Computed values

amorphous In-Ga-O with In:Ga = 2:1, O atom (bonded to 3 In and 1 Ga at 1.83 to 2.60 Å) (the lower in coupling of 2 such), undefected host, quenched structure no. 2 / r²SCAN (remark: such values missed their lab check; a learned potential made the glass) / C_Q (e²qQ/h) of ¹⁷O: -3.93 MHz / η (EFG): 0.75
low-density amorphous InGaZnO4 (mass density 4.75 g/cm³) containing an F_i defect, charge state -1, fluoride ion, F–In bond lengths 2.26 and 2.28 Å / r²SCAN (remark: a learned potential made the glass) / harmonic frequency of the defect's highest localized mode with the host clamped: 301 cm-1 / Bader partial charge on that fluorine: -0.81 e